r²SCAN+rVV10 predicts that the (10-12) face of Pb<sub>2</sub>GeTeSe<sub>2</sub> in P3m1, no. 156 has a surface energy σ of 0.35 J m⁻².
r²SCAN+rVV10 gives the (112) face of Hf<sub>3</sub>GeO<sub>8</sub> in I-42m, no. 121 a surface energy σ of 1.79 J m⁻².
r²SCAN+rVV10 predicts that the (0001) face of Na<sub>3</sub>NdBr<sub>6</sub> in R-3, no. 148 (remark: may be polar) has a surface energy σ of 0.39 J m⁻².
r2SCAN meta-GGA gives the (213) face of NaErMo<sub>2</sub>O<sub>8</sub> in I-4, no. 82 a surface energy σ of 0.71 J m⁻².